First-principles data

formula & symmetry & theory & result \\
\hline
Hf-Zn-Bi compound Hf$_{5}$ZnBi$_{3}$ & P6$_{3}$/mcm, No. 193 & r2SCAN & ρλ along the worst axis 35.1 ×10⁻¹⁶ Ω m² \\
Na2Mn2USe6 & C2/m & r²SCAN+rVV10 & ρλ along the worst axis 781 ×10⁻¹⁶ Ω m²; transport spin polarisation 100 % \\
La$_{2}$Ir$_{5}$Ge$_{4}$ (lanthanum iridium germanide) & Fmmm, No. 69 & r2SCAN & ρλ along the worst axis 36.1 ×10⁻¹⁶ Ω m² \\
Y-Pd-Cu compound Y$_{2}$Pd$_{3}$Cu$_{2}$ & C2/m, No. 12 & r2SCAN & ρλ along the worst axis 26.3 ×10⁻¹⁶ Ω m² \\
Pd$_{4}$SnSb (palladium tin antimonide) & C2/m, No. 12 & r2SCAN & ρλ along the worst axis 15.0 ×10⁻¹⁶ Ω m² \\
Sc$_{3}$CoIn$_{3}$Ge$_{2}$ (scandium cobalt indium germanide) & P$\bar{6}$2m, No. 189 & r2SCAN & ρλ along the worst axis 30.6 ×10⁻¹⁶ Ω m² \\
La$_{3}$Au$_{4}$Si$_{4}$ (lanthanum gold silicide) & Immm, No. 71 & r2SCAN & ρλ along the worst axis 70.3 ×10⁻¹⁶ Ω m² \\
Cu$_{15}$Al$_{4}$Si (copper aluminum silicide) & P4/mmm, No. 123 & r2SCAN & ρλ along the worst axis 9.99 ×10⁻¹⁶ Ω m² \\
Sr-Pd-Zn-Al compound SrPdZn$_{2}$Al & Imm2, No. 44 & r2SCAN & ρλ along the worst axis 25.3 ×10⁻¹⁶ Ω m² \\
Th$_{2}$BeC$_{2}$ (thorium beryllium carbide) & I4/mmm, No. 139 & r2SCAN & ρλ along the worst axis 15.3 ×10⁻¹⁶ Ω m² \\
Ru-Rh-Pt compound Ru$_{4}$Rh$_{3}$Pt$_{2}$ & C2/m, No. 12 & r2SCAN & ρλ along the worst axis 7.00 ×10⁻¹⁶ Ω m² \\
Y-Mg-Pd compound YMg$_{2}$Pd$_{9}$ & P4/mmm, No. 123 & r2SCAN & ρλ along the worst axis 12.7 ×10⁻¹⁶ Ω m² \\
ordered PdIn$_{0.75}$Al$_{0.25}$ & P4/mmm, No. 123 & r2SCAN & ρλ along the worst axis 12.1 ×10⁻¹⁶ Ω m² \\
CrAu14Zn & Amm2 & r2SCAN & ρλ along the worst axis 18.0 ×10⁻¹⁶ Ω m²; transport spin polarisation -14 % \\
Na-Ce-Pd-In compound NaCePd$_{2}$In$_{4}$ & Amm2, No. 38 & r2SCAN & ρλ along the worst axis 24.8 ×10⁻¹⁶ Ω m²; transport spin polarisation -7 % \\
Ag-Au-In compound AgAu$_{6}$In & Amm2, No. 38 & r2SCAN & ρλ along the worst axis 11.0 ×10⁻¹⁶ Ω m² \\
EuPd$_{2}$(SO$_{4}$)$_{4}$ & C2/m, No. 12 & r2SCAN & ρλ along the worst axis 695 ×10⁻¹⁶ Ω m²; transport spin polarisation 100 % \\
RuRh2Pt3 & P21/m & r2SCAN & ρλ along the worst axis 8.96 ×10⁻¹⁶ Ω m² \\
LaMnAuGe2 & I-4m2 & r2SCAN & ρλ along the worst axis 26.1 ×10⁻¹⁶ Ω m²; transport spin polarisation 42 % \\
TmPtGe2 & Immm & r2SCAN & ρλ along the worst axis 48.3 ×10⁻¹⁶ Ω m² \\
Sr-Ag-Sn compound Sr$_{3}$Ag$_{4}$Sn$_{4}$ & Immm, No. 71 & r2SCAN & ρλ along the worst axis 30.0 ×10⁻¹⁶ Ω m² \\
Ti$_{2}$V$_{4}$In$_{3}$C$_{3}$ (titanium vanadium indium carbide) & C2/c, No. 15 & r2SCAN & ρλ along the worst axis 31.4 ×10⁻¹⁶ Ω m² \\
Zr-Mo-Pd compound Zr$_{2}$MoPd & P4/mmm, No. 123 & r2SCAN & ρλ along the worst axis 17.2 ×10⁻¹⁶ Ω m² \\
Sc-Co-Al compound Sc$_{5}$Co$_{2}$Al$_{4}$ & Pbam, No. 55 & r2SCAN & ρλ along the worst axis 50.3 ×10⁻¹⁶ Ω m² \\
Zr$_{4}$CoGe (zirconium cobalt germanide) & P4/mcc, No. 124 & r2SCAN & ρλ along the worst axis 24.9 ×10⁻¹⁶ Ω m²; transport spin polarisation 3 % \\
Zr-Co-Bi compound Zr$_{6}$CoBi$_{2}$ & P$\bar{6}$2m, No. 189 & r2SCAN & ρλ along the worst axis 54.9 ×10⁻¹⁶ Ω m² \\
Ag-Au-Ga compound Ag$_{12}$Au$_{3}$Ga & P4/mmm, No. 123 & r2SCAN & ρλ along the worst axis 11.6 ×10⁻¹⁶ Ω m² \\
Tl$_{3}$Mn$_{2}$ZrSe$_{6}$ (thallium manganese zirconium selenide) & C2/m, No. 12 & r²SCAN+rVV10 & ρλ along the worst axis 76.9 ×10⁻¹⁶ Ω m²; transport spin polarisation 53 % \\
Ca-Au-Sn compound Ca$_{2}$Au$_{6}$Sn & P$\bar{3}$m1, No. 164 & r2SCAN & ρλ along the worst axis 25.7 ×10⁻¹⁶ Ω m² \\
Y-Ga-Sn compound YGaSn & P3m1, No. 156 & r2SCAN & ρλ along the worst axis 159 ×10⁻¹⁶ Ω m² \\
BaPtAuBi2 & P21/m & r²SCAN+rVV10 & ρλ along the worst axis 48.2 ×10⁻¹⁶ Ω m² \\
Hf$_{2}$ZrTaN$_{4}$ (hafnium zirconium tantalum nitride) & P2/m, No. 10 & r2SCAN & ρλ along the worst axis 9.57 ×10⁻¹⁶ Ω m² \\